DFT results

Within PBEsol ΔSCF on r2SCAN+rVV10 geometries, a W atom (in C10H24N3O3W; bonded to 3 N, and to O of the surface) of the adsorbed product of the step O-W(NtBu)2(NMe2)* + O3 → O-W(NtBu)2(NMeCH2-OOOH)* (earlier: W(NtBu)2(NMe2)2 binds at O-H and loses NMe2 as HNMe2) on low-cristobalite SiO2 (101) facet terminated by single silanols at 4.9/nm² (surface concentration Γ = 0.61 nm⁻²) (remark: not checked against measurements; the product may have lower forms; less sure for a transition metal in a compound) is found to have a core-level W 4f7/2 binding-energy shift (relative to W bonded to 4 N in gaseous W(NtBu)2(NMe2)2) of 1.11 eV.

Within PBEsol ΔSCF on r2SCAN+rVV10 geometries, a W atom (in F5W; bonded to 5 F, and to O of the surface) of the adsorbed product of the step O-H* + WF6 → O-WF5* + HF on hydroxylated rutile SnO2(110), with 4.7 terminal OH and 4.7 bridging OH per nm² (coverage 0.78 per nm²) (remark: not checked against measurements; the product may have lower forms; less sure, as electrons probably drifted into a level that the hole pulls down; less sure for a transition metal in a compound) is found to have an EB(W 4f7/2) − EB(W 4f7/2 of W bonded to 6 F in gas-phase WF6) of -3.30 eV.

Within RPBE ΔSCF on r2SCAN+rVV10 geometries, a W atom (in Cl4W; bonded to 4 Cl, and to 5 Co of the surface) of reacted WCl6 (split into Cl4W (on Co) and 2 × Cl (on Co)) on pristine Co(0001) (surface concentration Γ = 1.19 nm⁻²) (remark: not checked against measurements; other products may be lower; about the mean of a spin-split line; less sure for a transition metal in a compound) is found to have a W 4f7/2 BE shift from W with 6 bonded Cl neighbors in WCl6 vapor (WF of the adsorbate-free surface added) of -5.82 eV.